orthorhombic IrNiGeSi [Pmn21] was studied in DFT (PBEsol), where its longest distance from Ge to its first shell of neighbours equals 2.815 Å.